Simulation summary

We ran r²SCAN+rVV10 on the reaction Ta(NMe2)5 → Ta(NMe2)4* + NMe2* (Ta(NMe2)5 = pentakis(dimethylamido)tantalum) at a full inhibitor layer of aniline (bound by aniline → C6H6N* + ½ H2; 2.0 per nm²) on clean tungsten (110) surface (1.48 nm² supercell) and found that its Bader charge of the reacting W atom at the transition state is 0.30 e, its Bader charge of the reacting Ta atom at the transition state is 2.50 e and its Bader charge of the reacting N atom at the transition state is -1.16 e.